{"formula": "TiZrGe2Si2", "sg": "No. 22", "case": "(001) biaxial strain, ε = -1.5%", "xc": "PBE", "unit-cell edge length a [Å]": 4.994, "lattice constant b [Å]": 8.556, "unit cell dimension c [Å]": 8.979, "volumetric mass density [g cm⁻³]": 5.896, "average distance from each atom to its closest neighbor [Å]": 2.655, "smallest first-neighbour distance of silicon [Å]": 2.643}
{"formula": "hexagonal WC", "sg": "P-6m2", "case": "at 8 GPa", "xc": "PBE", "unit-cell edge length a [Å]": 2.901, "unit cell dimension c [Å]": 2.832, "volumetric mass density [g cm⁻³]": 15.75, "average distance from each atom to its closest neighbor [Å]": 2.193, "smallest first-neighbour distance of carbon [Å]": 2.193, "maximum distance from C to its first-shell neighbors [Å]": 2.193, "experiment": "WC (P-6m2) at ambient pressure: a = 2.906, c = 2.836 Å (298 K, grains in Co-bonded hard alloy, nitrided, X-ray diffraction), density 15.8 g/cm³ (297 K, approximate)"}